Simulation summary

When Pb2GeSiO8 (I-4) is calculated with r²SCAN (remark: doubtful: the result may have an error that comes from the set-up or the analysis), the mean distance between the Pb site and its first-shell neighbors is 2.248 Å.

We ran GGA-PBE on Pb3C2Ge (Pm) (remark: doubtful: the result may have an error that comes from the set-up or the analysis) and found that its mean distance between the Pb site and its first-shell neighbors is 2.410 Å.

When Pb2SiC (Cm) is calculated with r²SCAN (remark: doubtful: the result may have an error that comes from the set-up or the analysis), the mean distance between the Pb site and its first-shell neighbors is 2.678 Å.

We ran GGA-PBEsol on ordered PbS0.5Te0.5 (Pm) and found that its mean distance between the Pb site and its first-shell neighbors is 2.830 Å.

We ran r²SCAN on Pb3AgAu (C2) and found that its mean distance between the Pb site and its first-shell neighbors is 3.076 Å.

We ran GGA-PBEsol on PbSi3C2Ge2 (Cm) and found that its mean distance between the Pb site and its first-shell neighbors is 2.601 Å.